[r²SCAN+rVV10] rearranged model of OH-containing a-Al₂O₃ with HCl adsorbed at an areal density of 3.6 nm⁻², removal of one surface atom as AlCl3(g), 1.11 nm² supercell (remark: not checked against measurements; a rebuilt layer, which a real surface needn't reach; an upper bound; one patch of a glass that a learned potential made): E_removal (easiest site found, any ligands from the surface) = 3.48 eV
[r²SCAN] Si-I, N-C pair (Nᵢ–C_Si), charge 0, C1 symmetry, atom: the defect's C, with 4 Si as neighbours: Einstein frequency along the stiffest axis (all other atoms fixed) = 624 cm-1, Einstein-oscillator wavenumber ν̃_E for one atom vibrating along its second-stiffest axis in an otherwise rigid lattice = 561 cm-1, lowest principal Einstein frequency of the atom with the rest of the lattice held fixed = 540 cm-1
[PBE0-D3(BJ)//ωB97X-D3(BJ)] gaseous Mo(O)H, name: hydridooxomolybdenum (remark: not checked against measurements): VIE = 8.14 eV, AIE = 7.96 eV, VEA = 0.94 eV
[r²SCAN] wurtzite-structure Al₀.₇₅Sc₀.₂₅N with 16.7% of its cation sites occupied by Ga, (0001) film, biaxial strain ε = 0%, one quasi-random cation arrangement in an Al₂₈Sc₁₂Ga₈N₄₈ cell (remark: not checked against measurements): piezoelectrically stiffened longitudinal sound velocity along the c axis = 8.82 km s⁻¹
[HSE06 on r²SCAN geometries] amorphous Ga-Zn-O with Ga:Zn = 1:5, O atom (bonded to 4 Zn; 2.86 Å from the defect) at an O vacancy holding one H (charge +1; as H on metal; the missing O was bonded to 4 Zn; nearest metals Zn at 1.7 Å, Zn at 2.1 Å, Zn at 2.7 Å, Zn at 2.7 Å and Ga at 3.2 Å) (remark: such values missed their lab check; a learned potential made the glass): oxygen-17 quadrupolar coupling C_Q = -2.53 MHz
[PBE0-D3(BJ)//ωB97X-D3(BJ)] gas-phase dissociative ionization e⁻ + Hf(NMe2)(OH)3 → Hf(NMe2)(OH)2⁺ + OH + 2 e⁻ (remark: not checked against measurements): 0 K thermochemical threshold energy = 11.42 eV
[rev-vdW-DF2] (2×1) Ge(001) with H termination everywhere else, band of the rock of SiH3 bonded to Ge (4 modes per cell) at the reacting site after the step Si2H6(g) → SiH3* + SiH3* (at the two atoms of one dimer (bare Ge and bare Ge)), 2.6 nm² surface cell (remark: not checked against measurements; the product may have lower forms): I_IR per cell (E ⊥ surface) = 0.9 km/mol
[HSE06 on r²SCAN+rVV10 geometries] periodic (111) heterostructure of alternating SrTiO₃ and LaScO₃ perovskite layers, alternating blocks of 2 and 2 cation layers, unstressed cell, SG P1 (remark: not checked against measurements): theoretical band gap = 4.51 eV
[HSE06 on r²SCAN geometries] a-InGaZnO₄ (low density, 5.53 g/cc), O atom (bonded to 1 Ga and 2 Zn at 1.81 to 1.95 Å), pristine structure from quench run 7 (remark: such values missed their lab check; a learned potential made the glass): oxygen-17 quadrupolar coupling C_Q = 3.58 MHz
[RPBE//rev-vdW-DF2] NiCp adsorbed on Al/Ni-terminated NiAl(110) precovered with 12.8 Al per nm², supercell area of 0.94 nm² (remark: the same calculation in rev-vdW-DF2 missed its lab check on clean surfaces): energy of formation from Ni(s), CH₄(g) and H₂(g) = 5.30 eV, E_ads − E_ads(clean surface), positive if weaker = -0.86 eV
[r²SCAN-D4//ωB97X-D3(BJ)] ZrCl₃(C₂H₄) + Cl⁺ + 2e⁻ channel in the electron ionization of gas-phase ZrCl₄(C₂H₄) (remark: not checked against measurements): 0 K thermochemical threshold energy = 16.93 eV
[RPBE] Cu-doped Σ3 (111)[11̄0] symmetric tilt grain boundary of fcc Rh, A = 0.75 nm² per solute (remark: the same calculation in r2SCAN missed its lab check): solute segregation energy to the lowest-energy site from a substitutional site in bulk Rh (negative if bound) = -0.09 eV
[vdW-DF2] InMe3 adsorbed on Ir(111), with a quarter layer of O in fcc hollows (2×2), coverage 0.98 per nm², reacted: split into InCH3 (on Ir) and 2 × CH3 (on Ir), 2 In-C bonds opened (remark: not checked against measurements; other products may be lower): adsorption energy of the reacted state relative to the gas-phase molecule (negative if exothermic) = -2.45 eV
[transition-state theory on rev-vdW-DF2//r²SCAN+rVV10] bare Mo(110), bis(ethylbenzene)molybdenum adsorbed on a full inhibitor layer of aniline (bound by aniline → C6H6N* + ½ H2; 2.6 per nm²), 1.54 nm² cell (remark: not checked against measurements; a structure isn't fully relaxed; with estimated vibrations): molecular desorption activation energy from the local Arrhenius slope at 250 °C = 0.69 eV, log10[k_des,mol (s⁻¹)] at 150 °C = 10.2, log10[k_des,mol (s⁻¹)] at 250 °C = 11.8, log10[k_des,mol (s⁻¹)] at 350 °C = 12.8
[r²SCAN on HSE06 geometries] alpha-quartz SiO2 [P3221], C on Si's site next to F on O's site, charge 0, spin 1/2, about C1 symmetry, nucleus: Si with 4 O at 1.61 to 1.64 Å, 2.67 Å from the atom with the most spin (remark: the isotropic part lacks core polarization): A_iso(²⁹Si) = -15.7 MHz, silicon-29 dipolar hyperfine coupling constant (A∥ − A_iso)/2 = -2.02 MHz
[PBEsol ΔSCF on r²SCAN geometries] monoclinic HfO₂ [P2₁/c, no. 14], O self-interstitial (Oᵢ), charge +2, atom: O with 2 O at 1.47 to 1.51 Å and 2 Hf at 2.27 to 2.60 Å, part of the defect (remark: such values missed their lab check; less sure, as charge may have moved towards the hole): O 1s binding energy minus its site-averaged value in the defect-free lattice = 5.17 eV
[r²SCAN+rVV10//rev-vdW-DF2] the reaction CH3CH* → CH3C* + H* on Al-terminated θ-CuAl2(001) (remark: the same calculation in rev-vdW-DF2 missed its lab check; the surface itself rearranges): reaction barrier measured from the adsorbed reactant = 1.56 eV
[ωB97M-V//ωB97X-D3(BJ)] gaseous Sc(MeCp), name: (methylcyclopentadienyl)scandium: Sc 4s AO contribution to the ionized MO (vertical ionization) = 86 %, residual weight of the vertically ionized orbital after projecting out the occupied free-atom shells = 10 %, rms radius of the hole orbital for vertical ionization = 2.1 angstrom
[B2GP-PLYP-D3(BJ)//ωB97X-D3(BJ)] gaseous Mo(iPrCp)H2, name: dihydrido(isopropylcyclopentadienyl)molybdenum: electronic energy of the S = 1/2 state relative to the S = 3/2 state = 0.12 eV
[HSE06 on r²SCAN geometries] amorphous In-Ga-Zn oxide (In:Ga:Zn = 5:1:6), O atom (bonded to 3 In and 1 Ga; 2.81 Å from the defect) at an O vacancy holding two H (charge 0; as two H on metals; the missing O was bonded to 1 In and 3 Zn; nearest metals Zn at 1.9 Å, Zn at 1.9 Å, In at 2.1 Å, Zn at 2.2 Å and In at 3.6 Å) (remark: such values missed their lab check; a learned potential made the glass; the sign means little, as η is near 1): oxygen-17 quadrupolar coupling C_Q = 3.20 MHz
[rev-vdW-DF2] loss of one H atom from adsorbed CH₃CCH₂ to the surface, forming CH₂CCH₂* and H*, on Al-terminated RuAl(100) (remark: this method missed its lab check): reaction barrier measured from the adsorbed reactant = 1.25 eV
[r²SCAN+rVV10] zinc blende GaN with Sr on 12.5% of the cation sites and Ti on 12.5% of the cation sites, stress-free, one quasi-random Ga36Sr6Ti6N48 cell: effective coordination of N atoms = 3.6, average bond length of N = 1.960 angstrom
[ωB97X-D3(BJ)] gaseous LaCl⁻, doublet, anion of: lanthanum monochloride: r(La-Cl) = 2.641 angstrom
[B3LYP-D4/C-PCM with no outer waters] [TiO(NO₃)(OH)(H₂O)₃] (solvent: water), distorted octahedral, singlet, ligand bound by 1 O; ligand, in any protonation state: nitrate: d(Ti–O_ligand) = 2.244 angstrom, r(Ti-oxo) = 1.641 angstrom, Ti–OH bond length = 1.853 angstrom, shortest Ti–O(water) distance = 2.111 angstrom, d_max(Ti–OH2) = 2.419 angstrom
[r²SCAN] CoSi₂ [Fm3̄m, no. 225], freestanding (100) thin film (t = 0.71 nm), 5 atomic layers, Si-terminated on both sides, ordered F adlayer of 7.1 atoms/nm² on the top surface: adsorbate height h_F measured from the film's topmost atom = 1.55 angstrom, smallest F adatom–Si nearest-neighbour separation = 1.62 angstrom
[transition-state theory on r²SCAN+rVV10] otherwise H-saturated Si(001)(2×1), reaction Si2H6(g) → SiH3* + SiH3* (dissociative adsorption; SiH3 goes to the Si atom and SiH3 to the Ge atom) at the two atoms of one dimer (bare Si and bare Ge), 2.36 nm² supercell (remark: this method missed its lab check on barriers): log10 of the number of barrier crossings per second per free site from the gas at 1 Torr, 400 °C = -0.3, log10 of the number of barrier crossings per second per free site from the gas at 1 Torr, 600 °C = 0.2, log10 of the number of barrier crossings per second per free site from the gas at 1 Torr, 800 °C = 0.5, log10 of the number of barrier crossings per second per free site from the gas at 1 Torr, 1000 °C = 0.7, log10 k (s⁻¹) for barrier crossing from the adsorbed state, 400 °C = 6.9, log10 k (s⁻¹) for barrier crossing from the adsorbed state, 600 °C = 8.1
[CCSD(T)//ωB97X-D3(BJ)] gas-phase dissociation AlCpCl → AlCp + Cl (remark: not checked against measurements): bond dissociation energy D_0 = 2.70 eV
[LAK ΔSCF on r²SCAN geometries] amorphous In-Ga-O with In:Ga = 1:1, O atom (neighbours Ga at 1.88 Å (which has 5 O), Ga at 1.89 Å (4 O), In at 2.17 Å (5 O)), pristine structure from quench run 1 (remark: not checked against measurements; a learned potential made the glass): O 1s binding energy relative to the average for oxygen in the defect-free film = 0.00 eV
[r²SCAN+rVV10] polar orthorhombic (Pca21) Hf0.5Zr0.5O2 with Ti on 12.5% of the cation sites, (001) film at +2% biaxial strain, one quasi-random Hf14Zr14Ti4O64 cell: volume per cation site = 33.99 Å^3, average polar anion displacement relative to the fluorite structure = 0.221 angstrom, σ_∥ (mean in-plane stress, tensile positive) = 6.4 GPa
[r²SCAN+rVV10//rev-vdW-DF2] surface reaction CH₃NH_ads → CH₃_ads + NH_ads over Co(0001) (remark: the same calculation in rev-vdW-DF2 missed its lab check): reaction barrier measured from the adsorbed reactant = 1.26 eV
[r²SCAN + spin-orbit coupling] CaCdGe [P6̄2m, no. 189], cell and coordinates from the r²SCAN meta-GGA (remark: its Fermi surface is small, so slight doping could change this greatly): ballistic conductance per unit area across the (0001) plane = 0.0307 ×10¹⁵ S/m², ballistic conductance per unit area across the (101̄0) plane = 0.0236 ×10¹⁵ S/m², ballistic conductance per unit area across the (112̄0) plane = 0.0235 ×10¹⁵ S/m², ballistic conductance per unit area across the (101̄1) plane = 0.0293 ×10¹⁵ S/m²
[r²SCAN+rVV10] a free-standing (111) film of 8 cation layers cut from monoclinic (P21/c) Hf0.5Zr0.5O2, Hf and Zr in alternate planes, with 4 H2O taken up on each face per 49 Å² cell (remark: not checked against measurements; sensitive to the arrangement of H): mean M–(μ_3-O) bond distance on the face with the higher vacuum energy level = 2.11 angstrom, Bader charge averaged over O atoms bound to 3 cations on the face of higher vacuum level = -1.31 e, mean M–(μ_4-O) bond distance on the face with the higher vacuum energy level = 2.18 angstrom, Bader charge averaged over O atoms bound to 4 cations on the face of higher vacuum level = -1.35 e, average bond length of 1-fold cation-coordinated OH at the termination with the higher vacuum level = 2.11 angstrom, average Bader charge of OH bonded to 1 cation on the surface with the higher vacuum level = -0.69 e